Computed values

Bi2FeScO6 (P21) / r²SCAN, with HSE06's ε∞ / piezoelectric voltage coefficient g33 along the direction of its maximum: 157.8 mV m/N / maximum thickness-extensional electromechanical coupling k_t²: 49.6 % / largest squared coupling factor of the thickness-shear mode: 29.5 % / maximum energy harvesting figure of merit e31,f²/ε: 26.3 GPa